[r2SCAN] As1 Rh2 Sn1 (P21/m, #11): shear modulus of elasticity = 71.1 GPa, Young's modulus = 185 GPa, Poisson's ratio = 0.30, volumetric mass density = 9.71 g/cm3, modulus of hydrostatic compression = 153 GPa, universal anisotropy factor A_U = 0.48
[HSE06] Au4 Bi1 In1 Sn2 (I4/mmm, #139): computed band-gap energy (incl. SOC) = 0.00 eV
[r²SCAN+rVV10] Ag1 S4 Te2 (C2/m, #12): mean Bader charge on silver atoms = 0.42 e, mean Bader charge on tellurium atoms = 1.11 e, mean Bader charge on sulfur atoms = -0.66 e
[HSE06] Ba2 Cu4 Eu1 Li1 O8 (Amm2, #38): computed energy band gap = 0.00 eV